DFT results

When the etch step (*O)3SiBr + H2O(g) → (*O)2SiBr(OH) + *OH (H2O breaking the Si-O back bond) on α-cristobalite SiO2(101) with 4.9 single silanols per nm² (1.63 nm² cell) is calculated with transition-state theory on r2SCAN+rVV10 (remark: this method missed its lab check on barriers; a lower path may exist), the log10 of the rate of crossing the barrier in s⁻¹ (from the gas at 1 Torr, per free site, 25 °C) is -18.5, the log10 of the rate of crossing the barrier in s⁻¹ (from the gas at 1 Torr, per free site, 250 °C) is -9.9, the log10 of the rate of crossing the barrier in s⁻¹ (from the gas at 1 Torr, per free site, 600 °C) is -5.1, the log10 of the rate constant of crossing the barrier in s⁻¹ (from the adsorbed state, 25 °C) is -18.2, the log10 of the rate constant of crossing the barrier in s⁻¹ (from the adsorbed state, 250 °C) is -5.4 and the log10 of the rate constant of crossing the barrier in s⁻¹ (from the adsorbed state, 600 °C) is 1.4.
When gaseous SnMe2(NH2)2 (name: diamidodimethyltin) is calculated with binary-encounter-Bethe (BEB) theory on Hartree-Fock orbitals with an ωB97M-V threshold (remark: not checked against measurements), the electron-impact ionization rate coefficient (Maxwellian electrons, kT = 2 eV) is 4.1e-16 m³/s, the electron-impact ionization rate coefficient (Maxwellian electrons, kT = 3 eV) is 3.1e-15 m³/s, the electron-impact ionization rate coefficient (Maxwellian electrons, kT = 5 eV) is 2e-14 m³/s and the electron-impact ionization rate coefficient (Maxwellian electrons, kT = 10 eV) is 1e-13 m³/s.
When substitutional C on the N site next to substitutional C on the Si site in beta-Si3N4 [P63/m] (charge +1, C1 symmetry, local vibrational mode: the 2nd highest of 4, in a phonon gap) is calculated with RPBE at r2SCAN's lattice (remark: its lab check passed, but had no case like this; the structure may be metastable in r2SCAN), the harmonic wavenumber (84-site cell, one k-point) is 808 cm-1.
When an O atom (bonded to 1 In, 1 Ga and 2 Zn; 3.91 Å from the defect) at an O vacancy holding one H (charge -1; as H on metal; the missing O was bonded to 2 In and 1 Ga; nearest metals In at 1.9 Å, Ga at 1.9 Å, In at 2.1 Å, Zn at 3.9 Å and Zn at 3.9 Å) in low-density a-InGaZnO4 model with ρ = 5.53 g·cm⁻³ is calculated with LAK on r2SCAN geometries (remark: such values missed their lab check; a learned potential made the glass; metals trap two of the electrons, and in HSE06 such forms are almost never as stable as charge +1; the sign means little, as η is near 1), the quadrupole coupling C_Q of ¹⁷O is -2.86 MHz.
When the gas-phase reaction SeMe(NHtBu) → SeMe + NHtBu is calculated with a collision-limit estimate on ωB97M-V//PBE0-D3(BJ) (remark: not checked against measurements), the log10 of an upper bound on the high-pressure rate constant in s⁻¹ (200 °C) is -5.5, the log10 of an upper bound on the high-pressure rate constant in s⁻¹ (300 °C) is -1.2 and the log10 of an upper bound on the high-pressure rate constant in s⁻¹ (400 °C) is 1.8.
When the TaN/o-HfO2/TaN stack in short circuit ((001)-oriented Pca2_1 film, Ta-terminated (111) electrodes) (NaCl-type TaN strained onto a film of 8 cation planes, sharp-interface monodomain model, polarization relative to the cubic CaF₂-type structure) is calculated with HSE06 band edges on the r2SCAN+rVV10 line-up (remark: this method missed its lab check; an electrode reconstructed), the electron barrier (interface that the polarization points away from) is 1.69 eV, the electron barrier (interface that the polarization points toward) is 2.36 eV, the hole barrier (interface that the polarization points away from) is 4.48 eV and the hole barrier (interface that the polarization points toward) is 3.81 eV.
When the bond scission of adsorbed CHCHCHCCHO that gives CCHCHCCHO* and H* on iridium (111) is calculated with r2SCAN+rVV10//rev-vdW-DF2 (remark: the same calculation in rev-vdW-DF2 missed its lab check), the activation barrier from the adsorbed reactant is 0.56 eV.
When the 1:5 reaction of gaseous MoO2Br2 and SiH4 yielding one formula unit of solid MoSi2 plus SiBr2(g), 2 SiO(g) and 10 H2(g) is calculated with r2SCAN+rVV10//rev-vdW-DF2 (remark: this method missed its lab check, putting depositions too far uphill), the electronic reaction energy is 2.19 eV, the reaction free energy with each gas at 1 bar (200 °C) is -2.07 eV, the reaction free energy with each gas at 1 bar (300 °C) is -2.87 eV and the reaction free energy with each gas at 1 bar (400 °C) is -3.70 eV.
We ran detailed balance with unit sticking on r2SCAN+rVV10//rev-vdW-DF2 on C2H4 on Al/Co-terminated CoAl(110) (remark: the same calculation in rev-vdW-DF2 missed its lab check on binding energies; the slab's lower magnetic state isn't used) and found that its log10 of the desorption rate constant in s⁻¹ (200 °C) is -0.7, its log10 of the desorption rate constant in s⁻¹ (300 °C) is 2.4 and its log10 of the desorption rate constant in s⁻¹ (400 °C) is 4.5.
When Rh(CH2CHCH2)3* → Rh(CH2CHCH2)2* + CH2CHCH2* on Rh(111) precovered with 5.1 H atoms/nm² (surface cell area 1.57 nm²) is calculated with optB88-vdW//rev-vdW-DF2 (remark: the same calculation in rev-vdW-DF2 missed its lab check on clean surfaces' barriers; the clean surface was searched harder than the layer; only an estimate, as no saddle converged; the clean surface's value is doubtful), the energy of the transition state less that on the clean surface, both relative to the gas is -0.12 eV.
When SiO* → O* + Si* on Ru(0001) is calculated with optB88-vdW//rev-vdW-DF2 (remark: not checked against measurements), the reaction energy (each species adsorbed separately) is -0.37 eV.
When an O atom (in CO; bonded to C) of reacted tricarbonyl(1,3-cyclohexadiene)ruthenium (split into C8H8O2Ru (on Mo and O) and CO (on Mo)) on p(2×1)-O/Mo(110) (0.5 ML, threefold hollow) (coverage 0.89 × 10¹⁴ cm⁻²) is calculated with PBEsol ΔSCF on r2SCAN+rVV10 geometries (remark: not checked against measurements; other products may be lower), the core-level O 1s binding-energy shift (relative to O bonded to C in gaseous Ru(chd)(CO)3, after adding the adsorbate-free surface's work function) is -2.69 eV.